Simulation summary

According to HSE06, rhombohedral Zr6InC (#148) has a calculated band gap of 0.00 eV. At the MS0 level, the (010) surface of Ti2HgBr4 (C2/m) (6.9 Å film) shows an IP of 4.36 eV. At the r²SCAN level, Pt substituting for Ge in Y5Ge3 (P63/mcm) (1 in 12) shows a ΔE_sub of 0.14 eV. At the SOGGA level, monoclinic La4Pd2Sn5 (#12) shows a density of states within about 0.4 eV of the Fermi energy of 0.540 states/eV per atom.